DFT results

compound & symmetry & system & method & surface formation energy [J m⁻²] \\
\hline
CoPt2Cu(110) surface & P4/mmm & t_film = 7.6 Å & r²SCAN & 2.1 \\